Formula, Case, Theory, Remark, Segregation energy from a substitutional site in bulk Si (negative if bound) [eV]
B substituting for Si at the Σ9 (221)[1-10] symmetric tilt grain boundary in diamond-cubic Si, "substituting for Si 0.7 Å from the boundary plane, charge 0, one solute atom per 1.33 nm²", r²SCAN, "not checked against measurements; its zero is rough, as the thin grains aren't like the bulk; a carrier is delocalized, so it depends on the cell's size", 0.05